Within r2SCAN, a vanadium-for-Zn substitution (site 3 of 3) in alpha-zinc phosphide (substitution level 1/24) is found to have a net spin magnetization integrated over the cell of 3 μB and a largest atomic spin magnetic moment of 2.266 μB.